crystal, symmetry, case, theory, out-of-plane strain normal to (0001) [%]
CdHgS2, P3m1, -1.2% biaxial strain in the (0001) plane, DFT-PBEsol, 1.134
SrMgS2O8, R-3, -1.5% biaxial strain in the (0001) plane, DFT-HSE06, 1.554